According to r2SCAN+rVV10, the added Ni atom (originally bonded to 3 Ni) carrying 1 tfac (tfac = trifluoroacetylacetonate) on adatom-bearing Ni(111) (in-plane supercell area: 1.30 nm2) has an atoms-in-molecules (AIM) Bader charge of Ni of 0.65 e, a total Bader charge of the ligands of -1.14 e, a displacement of the Ni atom toward the vacuum of 0.05 Å, a shortest nickel–surface bond length of 2.25 Å and a number of remaining Ni–surface bonds of 4. According to DFT-r2SCAN, the Ni_Zn defect in zincblende zinc sulphide has a net atomic charge of Ni from Bader analysis, defect charge state +1 of 0.89 e, a net atomic charge of Ni from Bader analysis, defect charge state 0 of 0.86 e and a net atomic charge of Ni from Bader analysis, defect charge state -1 of 0.56 e. At the r2SCAN+rVV10 level, a top Ni atom (originally bonded to 5 F) carrying 2 I (the surface has 2 F fewer) on NiF2(110) (1.20 nm² cell) shows an atoms-in-molecules (AIM) Bader charge of Ni of 1.18 e, a total Bader charge of the ligands of -0.69 e, a displacement of the Ni atom toward the vacuum of 0.82 Å, a shortest nickel–surface bond length of 1.95 Å and a number of remaining Ni–surface bonds of 3.